At the r2SCAN+rVV10 shifted to the HSE06 gap level, BiYO2Br2 (space group P4mm, #99) shows a long-wavelength refractive index of 2.24, a high-frequency dielectric constant of 5.00, a real part of the complex refractive index at 589 nm of 2.31, an optical birefringence (λ → ∞) of 0.127, a refractive-index anisotropy at 589 nm of 0.142 and an Abbe number Vd of 22.

According to r2SCAN+rVV10 shifted to the HSE06 gap, Ba5SiBi2 (space group Pnma) has a long-wavelength refractive index of 3.59, a high-frequency dielectric constant of 12.9, a real part of the complex refractive index at 589 nm of 3.33, an optical birefringence (λ → ∞) of 0.180, a refractive-index anisotropy at 589 nm of 0.630 and an energy at which direct absorption first reaches 1 per micrometre of 0.93 eV.

At the r2SCAN+rVV10 shifted to the HSE06 gap level, RbCsHBr3 (space group Cmcm, #63) shows a long-wavelength refractive index of 1.62, a high-frequency dielectric constant of 2.63, a real part of the complex refractive index at 589 nm of 1.65, an optical birefringence (λ → ∞) of 0.144, a refractive-index anisotropy at 589 nm of 0.159 and an Abbe number Vd of 35.

According to r2SCAN+rVV10 shifted to the HSE06 gap, PtAcBr (space group P-3m1, #164) has a long-wavelength refractive index of 3.50, a high-frequency dielectric constant of 12.3, a real part of the complex refractive index at 589 nm of 3.47, an optical birefringence (λ → ∞) of 1.204, a refractive-index anisotropy at 589 nm of 1.282 and an energy at which direct absorption first reaches 1 per micrometre of 1.37 eV.

At the r2SCAN+U+rVV10 shifted to the HSE06 gap level, AlFeO2Cl2 (space group Pmm2, #25) shows a long-wavelength refractive index of 1.94, a high-frequency dielectric constant of 3.78, a real part of the complex refractive index at 589 nm of 2.02, an optical birefringence (λ → ∞) of 0.096, a refractive-index anisotropy at 589 nm of 0.096 and an Abbe number Vd of 16.

At the r2SCAN shifted to the HSE06 gap level, Ti4Pd3CaO12 (space group Im-3, #204) shows a long-wavelength refractive index of 2.65, a high-frequency dielectric constant of 7.02, a real part of the complex refractive index at 589 nm of 2.97, an energy at which direct absorption first reaches 1 per micrometre of 2.22 eV, a calculated absorption threshold measured from the band-gap energy of 0.08 eV and an energy at which direct absorption first reaches 10 per micrometre of 2.48 eV.

At the r2SCAN shifted to the HSE06 gap level, Mg3PtO8B2 (space group C2/m, #12) shows a long-wavelength refractive index of 1.93, a high-frequency dielectric constant of 3.72, a real part of the complex refractive index at 589 nm of 1.98, an optical birefringence (λ → ∞) of 0.096, a refractive-index anisotropy at 589 nm of 0.110 and an Abbe number Vd of 25.

At the r2SCAN+U shifted to the HSE06 gap level, Fe2LiCs5F12 (space group R-3m, #166) shows a long-wavelength refractive index of 1.50, a high-frequency dielectric constant of 2.25, a real part of the complex refractive index at 589 nm of 1.51, an optical birefringence (λ → ∞) of 0.001, a refractive-index anisotropy at 589 nm of 0.001 and an Abbe number Vd of 63.

According to r2SCAN+U shifted to the HSE06 gap, MnK2Cl6 (space group Fm-3m, #225) has a long-wavelength refractive index of 1.97, a high-frequency dielectric constant of 3.87, a real part of the complex refractive index at 589 nm of 2.20, an energy at which direct absorption first reaches 1 per micrometre of 2.44 eV, a calculated absorption threshold measured from the band-gap energy of 0.44 eV and an energy at which direct absorption first reaches 10 per micrometre of 2.69 eV.

According to r2SCAN+U shifted to the HSE06 gap, ReFe3Sr4O12 (space group Im-3m, #229) has a long-wavelength refractive index of 2.39, a high-frequency dielectric constant of 5.73, a real part of the complex refractive index at 589 nm of 2.56, an energy at which direct absorption first reaches 1 per micrometre of 1.57 eV, a calculated absorption threshold measured from the band-gap energy of 0.11 eV and an energy at which direct absorption first reaches 10 per micrometre of 2.93 eV.

At the r2SCAN shifted to the HSE06 gap level, CdAg2F4 (space group Cmmm, #65) shows a long-wavelength refractive index of 1.63, a high-frequency dielectric constant of 2.67, a real part of the complex refractive index at 589 nm of 1.66, an optical birefringence (λ → ∞) of 0.028, a refractive-index anisotropy at 589 nm of 0.034 and an energy at which direct absorption first reaches 1 per micrometre of 3.66 eV.

According to r2SCAN shifted to the HSE06 gap, Ba2TiO4 (space group I4/mmm) has a long-wavelength refractive index of 2.11, a high-frequency dielectric constant of 4.46, a real part of the complex refractive index at 589 nm of 2.18, an optical birefringence (λ → ∞) of 0.054, a refractive-index anisotropy at 589 nm of 0.057 and an Abbe number Vd of 23. Experimentally, Ba2TiO4 (P21/c) has a refractive index of 1.891 (at 589 nm, least principal value).